Formula	Space group	System	Method	Remark	Result
diamond cubic silicon	Fd-3m	substitutional Ag, charge -2, spin 1/2, about C1 symmetry, nucleus: Si with 4 Si at 2.36 to 2.37 Å, 3.85 Å from the atom with the most spin	HSE06	the isotropic part lacks core polarization	²⁹Si a_iso -32.6 MHz; b(²⁹Si) (A∥ = a + 2b) -4.11 MHz
Cu(100)-supported Ag4 cluster	-	unreacted with the surface	PBEsol	the same calculation in r2SCAN+rVV10 missed its lab check	energy of the heaped or upright form less the flat-lying form 0.93 eV
OH-terminated amorphous HfO₂ (6.7 OH nm⁻²)	-	reaction [C4H9S]* + Ru(tmm)(CO)3 → [C4H9S]Ru(tmm)(CO)2* + CO (Ru(tmm)(CO)3 = tricarbonyl(trimethylenemethane)ruthenium) at a full inhibitor layer of butanethiol (bound by BuSH + OH* → C4H9S* + H2O; 3.3 per nm²), 1.19 nm² cell	rev-vdW-DF2//r²SCAN+rVV10	not checked against measurements; one patch of a glass that a learned potential made	reaction energy to the adsorbed products, relative to the separated reactants 0.48 eV; ΔEr for non-interacting reactants going to non-interacting products 0.48 eV
thermal ALD of Ru on Ru(0001) from Ru(MeCp)2, then CH3CH2I, then H2	-	doses: 10 Pa for 2 s then 100 Pa for 10 s then 100 Pa for 10 s, with 5 s purges	a mean-field microkinetic model on RPBE//rev-vdW-DF2 (worse than guessing on published processes)	this model missed its lab check; the model has no sink for the precursor's carbon, so any that stays limits growth; no growth of Ru, with solid C favoured; that may be false, as this functional puts deposition too far uphill	net number of Ru atoms deposited per unit area per cycle at 200 °C 0.00 atoms/nm²; net number of Ru atoms deposited per unit area per cycle at 300 °C 0.00 atoms/nm²; net number of Ru atoms deposited per unit area per cycle at 400 °C 0.00 atoms/nm²
a-Al₂O₃ with 7.2 F/nm²	-	reaction Al* + TMEDA(g) → Al(TMEDA)* (TMEDA = tetramethylethylenediamine) at a top Al atom (originally bonded to 2 O and 2 F), 1.11 nm² cell	RPBE//r²SCAN+rVV10	not checked against measurements; one patch of a glass that a learned potential made; the surface is metastable, as it has a lower form	ligand-uptake reaction energy -0.20 eV
Ag(111)-supported Rh4 cluster	-	unreacted with the surface	PBEsol	the same calculation in r2SCAN+rVV10 missed its lab check; its magnetic state differs between methods	energy of the heaped or upright form less the flat-lying form 0.94 eV
a-InGaZnO (In:Ga:Zn = 1:1:2)	-	O atom (bonded to 1 In, 1 Ga and 1 Zn; 3.29 Å from the defect) at interstitial H (charge -1; as a hydroxyl; nearest metals Zn at 2.4 Å, Zn at 2.5 Å, Zn at 2.6 Å, In at 2.8 Å and Zn at 3.1 Å)	r²SCAN	not checked against measurements; a learned potential made the glass; it may ionize in a larger cell; metals trap two of the electrons, and in HSE06 such forms are almost never as stable as charge +1; without the cell's charged background, about 0.2 eV higher per unit of positive charge; with the core hole its sign may differ	initial-state chemical shift of the O 1s binding energy from its mean in the defect-free film -0.53 eV; O 1s binding energy shift in the initial-state approximation, relative to the same atom without the defect -0.05 eV
thermal ALD of Mo on Mo(110) from Mo(acac)3, then HCOOH	-	doses: 10 Pa for 2 s then 100 Pa for 10 s, with 5 s purges, acac: acetylacetonate	a mean-field microkinetic model on r²SCAN+rVV10//rev-vdW-DF2 (worse than guessing on published processes)	this model missed its lab check; the precursor already loosens a ligand as it lands; the model has no sink for the precursor's carbon, so any that stays limits growth; saturation is unsure, as dense layers rebuild the surface; no growth of Mo, with solid C favoured; that may be false, as this functional puts deposition too far uphill	net number of Mo atoms deposited per unit area per cycle at 200 °C 0.00 atoms/nm²